Computed values

r2SCAN run on Al [Fm-3m], cleavage through a sheet of Ga on Al sites in the (111) plane, 3.63 Ga per nm² or 1 per 4 primitive cells of the plane, neutral cell, cut between atomic planes 2.30 Å apart finished: rigid decohesion energy at an opening of 0.25 Å = 0.158 J/m2, rigid decohesion energy at an opening of 0.45 Å = 0.391 J/m2, rigid decohesion energy at an opening of 0.65 Å = 0.633 J/m2, rigid decohesion energy at an opening of 0.9 Å = 0.895 J/m2, rigid decohesion energy at an opening of 1.4 Å = 1.262 J/m2, rigid decohesion energy at an opening of 2.2 Å = 1.550 J/m2